First-principles data

GGA-PBEsol predicts that ordered Hg0.125Zn0.875S0.875Se0.125 in P3m1 has a lowest Γ-point phonon frequency excluding acoustic modes (imaginary reported as negative) of 17.69 cm^-1. HSE gives Ba3GaO4F in I4/mcm a lowest Γ-point phonon frequency excluding acoustic modes (imaginary reported as negative) of 28.25 cm^-1. MACE-MPA-0 (machine-learned potential) predicts that ScZrAuZn in P4mm has a lowest Γ-point phonon frequency excluding acoustic modes (imaginary reported as negative) of 78.11 cm^-1. HSE gives rock-salt titanium(IV) carbide in Fm-3m (+1.5% [001] uniaxial strain, lateral dimensions fixed) a lowest Γ-point phonon frequency excluding acoustic modes (imaginary reported as negative) of 488.8 cm^-1. PET-MAD-S 1.6 (machine-learned potential) gives Cd4LaY in F-43m a lowest Γ-point phonon frequency excluding acoustic modes (imaginary reported as negative) of 71.61 cm^-1. SevenNet-0 (machine-learned potential) predicts that Ba2AgAuSb2 in Pc (+0.5% uniaxial strain along [100]) has a lowest Γ-point phonon frequency excluding acoustic modes (imaginary reported as negative) of 28.60 cm^-1. r²SCAN predicts that IrSnTe in P21/c ((001)-plane biaxial strain: -4.5%, cell clamped out of plane) has a lowest Γ-point phonon frequency excluding acoustic modes (imaginary reported as negative) of 71.68 cm^-1. GGA-PBEsol predicts that NaAlZrO4 in I-4 has a lowest Γ-point phonon frequency excluding acoustic modes (imaginary reported as negative) of 128.3 cm^-1.